Calculated properties

formula; space group; system; theory; remark; result
*AlH2Cl → *AlHCl + *H over Ir(111); -; -; RPBE//rev-vdW-DF2; a bond is so stretched that an adsorbate may be little more than its pieces; activation barrier from the adsorbed reactant 0.17 eV
non-crystalline SiOₓ of composition x = 1.5 (Si44O66 cell); -; reaction Si-Si + NH3 → Si-NH2 + H-Si of one molecule with one Si-Si bond, lowest identified by screening such bonds; PBE0-D3(BJ) on r²SCAN+rVV10 geometries; "barely checked against measurements; the glass is a bond-switching model; probably about 0.2 eV too low, to judge by coupled cluster on molecules"; transition-state energy (relative to the free gas and the empty glass) 1.05 eV
bixbyite indium oxide; Ia-3, #206; N_O-N_O, energetically preferred configuration in each charge state; DD-r²SCAN; not checked against measurements; "relaxation volume (charge +2, Fermi level at the valence band top) 7.3 Å³; relaxation volume (charge +2, Fermi level at the conduction band bottom) 18.6 Å³"
TiN(100) (clean surface); -; C atom (bonded to 3 H and C) of intact adsorbed acetic acid, adsorbed at a surface density of 0.86 × 10¹⁴ per cm²; RPBE ΔSCF on r²SCAN+rVV10 geometries; "not checked against measurements; the hole is probably overscreened in this small cell; a charge-transfer final state, so the main line may lie higher"; core-level C 1s binding-energy shift (relative to C bonded to 3 H and C in gaseous AcOH, after adding the adsorbate-free surface's work function) -2.16 eV
asymmetric (2 -3 5)/(-1 0 -1) boundary between MnP-type NiSi grains misoriented by 104° with oxygen in interstitial boundary sites; -; MLIP stability rank 111/156 (rank 1 most stable), solute coverage 0.79 atoms/nm²; DFT-PBEsol; "not checked against measurements; may depend on the cell's size"; segregation energy from its most stable site in bulk NiSi (negative if bound) -0.56 eV
F on O's site in amorphous InGaZnO4 (cooled at 3 K/ps); -; at an O site originally bonded to Ga at 1.89 Å, Ga at 1.89 Å, Ga at 1.92 Å; DFT (r2SCAN); "a learned potential made the glass; not checked against measurements; one site in one model; includes a lasting rearrangement of the glass"; "reaction energy of filling the O vacancy (negative if favourable) (from ½F2, charge 0 when empty and +1 when filled, Fermi level at the conduction band minimum) -5.02 eV; reaction energy of filling the O vacancy (negative if favourable) (from ½F2, charge +2 when empty and +1 when filled, Fermi level at the conduction band minimum) -3.10 eV"
amorphous In-Ga-Zn oxide (In:Ga:Zn = 4:2:3); -; "Zn atom (bonded to 5 O; 3.69 Å from the defect) at an O vacancy (charge 0; the missing O was bonded to 4 In; nearest metals In at 2.2 Å, In at 2.2 Å, In at 2.4 Å, In at 2.4 Å and In at 3.1 Å)"; DFT (r2SCAN); "not checked against measurements; a learned potential made the glass; with the core hole its sign may differ"; "initial-state Zn 1s binding-energy shift (relative to its element's mean in the defect-free film) 0.25 eV; initial-state Zn 1s binding-energy shift (relative to the same atom without the defect) 0.67 eV"
amorphous phase of TiO2; -; reaction Ti-O + H2 → Ti-H + H-O of one molecule with one Ti-O bond, one representative bond, d(Ti–O) = 1.92 Å, forming ∠Ti–O–Ti = 102° and 160°, attacked Ti bound to 6 O, leaving O to 3 Ti; PBE0-D3(BJ) on r²SCAN+rVV10 geometries; "barely checked against measurements; a learned potential made the glass; probably about 0.2 eV too low, to judge by coupled cluster on molecules; the search is unsure in glasses with a metal; reducing the cations instead may be far more favourable; the attacked bond doesn't fully break"; "transition-state energy (relative to the free gas and the empty glass) 2.12 eV; activation barrier (from the molecule's lowest state beside the bond) 1.74 eV"
the gas-phase dissociative electron attachment e⁻ + IrMeCl2 → IrCl2 + CH3⁻; -; -; B2GP-PLYP-D3(BJ)//ωB97X-D3(BJ); not checked against measurements; thermochemical threshold energy at 0 K 2.43 eV
NiAl(110) (clean surface); -; N atom (bonded to 2 C, and to Al of the surface) of intact adsorbed pyridine, adsorbed at a surface density of 1.08 × 10¹⁴ per cm²; r²SCAN+rVV10; -; "bond length N-C 1.34 Å; bond length N-Al (to the surface) 2.08 Å; height above the adsorbate-free surface's top heavy atom 2.3 Å"
amorphous phase of SiO2; -; reaction Si-O + H2O → Si-OH + H-O of one molecule with one Si-O bond, attack at the Si of one SiO4 unit, 1.65 Å bond picked for low final-state energy, leaving O shared by 2 Si with a bridging angle of 157°; r²SCAN on r²SCAN+rVV10 geometries; "barely checked against measurements; a learned potential made the glass; probably about 0.2 eV too low, to judge by coupled cluster on molecules"; "transition-state energy (relative to the free gas and the empty glass) 0.58 eV; activation barrier (from the molecule's lowest state beside the bond) 0.47 eV"
silicon-I; -; F_i-Se_Si, charge +1, C1 symmetry, local vibrational mode: the only one, mainly a stretch of Si-F; HSE06 at r²SCAN's lattice; -; harmonic wavenumber (64-site cell, one k-point) 833 cm-1